Computed values

AlB2-type TaB2 in P6/mmm / PBEsol / computed electronic band gap 0.00 eV; vs observed: band gap 0 eV (metallic, no gap)
hexagonal HfZrN2 in P63/mmc / HSE06 / computed electronic band gap 0.00 eV
tetragonal NiAgIn4 in P4/nbm, superlattice, 1/1 stacking / HSE12s / computed electronic band gap 0.00 eV
rhombohedral Sc2Os3Co in R-3m / HSE06 / computed electronic band gap 0.00 eV
V2Ru2CoNiPt2 in Pmmm, 1 + 1 superlattice / PBEsol / computed electronic band gap 0.00 eV
tetragonal Sr3MgSe2S2 in P4mm, superlattice, 4/4 stacking / DD-r2SCANH / computed electronic band gap 3.51 eV
ZrPd2Zn in P63/mmc / SCAN / computed electronic band gap 0.00 eV
orthorhombic WCrNi in Imma / r2SCAN-L / computed electronic band gap 0.00 eV
NbVTe4 in P-3m1, 3 + 3 superlattice / PBEsol+DMFT / computed electronic band gap 0.00 eV
cubic HfPtCo4 in F-43m / r2SCAN / computed electronic band gap 0.00 eV
Ga2SSe2 in I41md / HSE06 / computed electronic band gap 2.83 eV
Mn2FeGa in P4/mmm / r2SCAN (remark: doubtful: it relaxed to a cell whose proportions differ from the given one's by over 8%) / computed electronic band gap 0.00 eV